{"formula": "LaTi2In3", "sg": "P4/mmm, #123", "xc": "r²SCAN", "DOS within ~0.2 eV of E_F [states/eV per atom]": 0.691, "spin polarization near E_F [%]": 9.57, "maximum site-projected spin moment [μ_B]": 1.022}
{"formula": "Sc2ZnIn", "sg": "P4/mmm", "xc": "SevenNet-l3i5 (machine-learned potential)", "bulk modulus K [GPa]": 63}
{"formula": "SnHfO4", "sg": "Pmmm, #47", "xc": "GGA-PBEsol", "E_f [eV/atom]": -2.62}
{"formula": "SrVP2O8", "sg": "C2/m, #12", "xc": "HSE", "calculated band gap E_g [eV]": 2.85}
{"formula": "CdAs2 (cadmium diarsenide)", "sg": "P43212, #96", "xc": "HSE", "calculated smallest valence-to-conduction band gap at the same k-point [eV]": 1.493}
{"formula": "W2SiC", "sg": "Imm2, #44", "xc": "HISS", "DOS within ~0.2 eV of E_F [states/eV per atom]": 0.173, "⟨v_F⟩ [10⁵ m/s]": 5.575}
{"formula": "CdSrBiAsO6", "sg": "R3", "xc": "HSE06+BSE", "index of refraction n at a wavelength of 589 nm accounting for electron-hole attraction": 2.437}
{"formula": "Sc3Ni2Zn", "sg": "P4/mmm, #123", "xc": "PBEsol+DMFT", "highest long-lived on-site d-electron moment in the paramagnetic (PM) phase [μ_B]": 0.063, "maximum instantaneous local moment of a d shell [μ_B]": 1.017, "quasiparticle mass enhancement": 1.108}
{"formula": "Ba2SbAs3Bi2", "sg": "P1, #1", "xc": "PET-OMat-S (machine-learned potential)", "Hill shear modulus [GPa]": 10.86, "Young's modulus (Voigt–Reuss–Hill average) [GPa]": 28.45, "max. Γ phonon freq. (computed cell) [cm⁻¹]": 210.9, "ΔE_mix vs. C2/m BaAs2Bi and C2/m BaSb2Bi [meV/atom]": 2.506, "ν_VRH": 0.310, "longitudinal sound velocity v_l (polycrystalline) [km s⁻¹]": 2.506}
{"formula": "Zr2Ru", "sg": "I4/mmm, #139", "xc": "optB88-vdW", "remark": "doubtful: it includes the strain energy of another functional's geometry", "E_f [eV/atom]": -0.44}
{"formula": "CuF3 (copper(III) fluoride)", "sg": "C2/m, #12", "case": "biaxial ε_∥ = -1.6%, (001) plane", "xc": "PBEsol+DMFT", "highest long-lived on-site d-electron moment in the paramagnetic (PM) phase [μ_B]": 1.792, "maximum instantaneous local moment of a d shell [μ_B]": 1.840}
{"formula": "Pb2Ag2SeTeF2", "sg": "P4mm", "xc": "PET-MAD-S 1.6 (machine-learned potential)", "Hill shear modulus [GPa]": 14.49, "Young's modulus (Voigt–Reuss–Hill average) [GPa]": 39.95, "elastic stiffness coefficient c11 [GPa]": 89.07, "elastic stiffness coefficient c12 [GPa]": 42.24, "elastic stiffness coefficient c13 [GPa]": 44.41, "elastic stiffness coefficient c33 [GPa]": 62.68}
{"formula": "MoCu6Zn", "sg": "P4/mmm, #123", "xc": "HSE", "bulk modulus K [GPa]": 140}
{"formula": "LaYInGa", "sg": "P4mm, #99", "xc": "rSCAN", "DOS within ~0.2 eV of E_F [states/eV per atom]": 0.552, "⟨v_F⟩ [10⁵ m/s]": 4.217}
{"formula": "Y3Au2In", "sg": "P4/mmm", "case": "+2% biaxial strain in the (100) plane", "xc": "MS-B86bl", "atomic volume [Å3/atom]": 24.8}
{"formula": "CaPtMnSi2", "sg": "I-4m2, #119", "xc": "HSE", "speed of sound (shear waves, polycrystal) [km s⁻¹]": 2.942, "Debye temperature from elastic constants [K]": 374.7}
{"formula": "LaNi2Ga", "sg": "R-3m, #166", "xc": "HSE", "Debye temperature from elastic constants [K]": 269.7}
{"formula": "Sc2MnAuC", "sg": "P4/mmm, #123", "case": "at 4 GPa", "xc": "GGA-PBEsol", "remark": "not the ground state", "DOS within ~0.2 eV of E_F [states/eV per atom]": 0.688}
{"formula": "InAl4As3Bi2", "sg": "Imm2, #44", "xc": "GGA-PBEsol", "E_f [eV/atom]": -0.13}
{"formula": "CuPdP", "sg": "F-43m, #216", "xc": "r²SCAN", "electron-phonon resistivity at 300 K [μΩ cm]": 17.3}
{"formula": "chalcopyrite silver gallium telluride", "expt.": "band gap = 1.32 eV (chalcopyrite, 298 K, direct)", "xc": "rMGGAC", "calculated smallest valence-to-conduction band gap at the same k-point [eV]": 1.446}
{"formula": "Mo3Cr", "sg": "Immm", "case": "+1% biaxial strain in the (001) plane", "xc": "SevenNet-0 (machine-learned potential)", "remark": "doubtful: it relaxed to a cell whose proportions differ from the given one's by over 8%", "atomic volume [Å3/atom]": 15.0}
{"formula": "ZrGaAl2", "sg": "I4/mmm, #139", "xc": "vdW-DF3-opt1", "Debye temperature from elastic constants [K]": 503.4}
{"formula": "Mg3BeSe4", "sg": "P-43m, #215", "xc": "SOGGA", "atomic volume [Å3/atom]": 23.4}